Calculated properties

We ran PBEsol on HfO2: monoclinic HfO2 with 1 Ag, 1 C, 1 O and 1 H added, in charge state +2, structure 92ee82 and found that its energy change from the start is 0.05 eV.
We ran PBEsol on Si: the Si(001) surface with 1 Al and 2 O added, structure e0841a and found that its energy change from the start is -1.84 eV.
When SiO2: α-quartz with 1 Al and 1 H added, and 2 O and 1 Si removed, in charge state +2, structure 96ef3a is calculated with PBEsol, the energy change from the start is -1.94 eV.
When InP: InP with 2 N added, and 2 In and 1 P removed, structure c5a372 is calculated with r²SCAN, the energy change from the start is -2.04 eV.